DFT results

- tetragonal Pb2SnTiO6 (No. 123): PBE+U volume 13.4 Å³/atom